Computed values

Formula  Space group  Theory  Result
BaC2O6Sr  C2/c  r2SCAN+SOC  VB spin splitting 0.00 meV; VB spin-splitting coefficient α 0.00 eV Å; spin-orbit-induced spin splitting in the conduction band 0.00 meV; coefficient α of the linear-in-k spin splitting in the conduction band 0.00 eV Å
CaSb3V  Pbcm  r2SCAN+rVV10  magnitude of the spin contribution to the vanadium magnetic moment in the presence of SOC 2.11 Bohr magnetons
Al2Y3Zn9  Immm  r2SCAN meta-GGA  width of the energy range where the principal components of Re ε differ in sign 0.00 eV; avg. Im ε_inter for λ from 800 to 2500 nm 46
AgAu3Sc  Cm  r2SCAN meta-GGA  Fermi-level density of states 0.29 per eV per atom